DFT results

* SiCl2* → SiCl* + Cl* on Rh(100): r²SCAN+rVV10//rev-vdW-DF2 (remark: the same calculation in rev-vdW-DF2 missed its lab check; the saddle is mainly another motion than the bond's breaking) activation barrier from the adsorbed reactant 0.16 eV, energy of the transition state relative to the gas-phase reactant -4.05 eV
* the reaction CH3CH2OH* → CH3CHOH* + H* on Ir(111) precovered with 1.9 (MeCp) per nm², 1.61 nm² cell: optB88-vdW//rev-vdW-DF2 (remark: the same calculation in rev-vdW-DF2 missed its lab check on clean surfaces' barriers) activation barrier from the adsorbed reactant 0.73 eV, reverse activation barrier from the separately adsorbed products 0.86 eV